Computed values

At the B3LYP-D4/C-PCM level, the aqueous cleavage of the Si-H bond of SiH2(CH3)-H (a cluster model of hydrogen-rich SiC or SiCO) by OH⁻ (3 further explicit waters, etchant at 1 mol/L, associative path) (remark: this method missed its lab check) shows a Gibbs free energy at 25 °C of the upper point relative to the lower point (points taken from the ωB97M-V barrier) of 86.9 kJ/mol.
At the B3LYP-D4/C-PCM level, the water-phase oxidation of Si-H in the SiGe model cluster SiH(GeH₃)₂-H by H₂O₂ with NH₃ (stepwise oxidation by 1 molar preassociated etchant with 3 added explicit waters) (remark: this method missed its lab check) shows a Gibbs free energy at 25 °C of the upper point relative to the lower point (points taken from the ωB97M-V barrier) of 108.6 kJ/mol.